First-principles data

When Ti3Si4Se (I-4m2) is calculated with r2SCAN meta-GGA, the G-modulus is 90 GPa and the modulus of elasticity in tension is 216 GPa.

When SrBa2O3 (Immm) is calculated with r2SCAN meta-GGA, the ΔH_f is -2.8 eV/atom.

When zinc gallium sulfide (ZnGa2S4) (Fd-3m) is calculated with r2SCAN meta-GGA, the net magnetization is 0.0 Bohr magnetons per atom.

When Ti10Ge7 (P-31m) is calculated with r2SCAN meta-GGA, the ΔH_f is -0.7 eV/atom.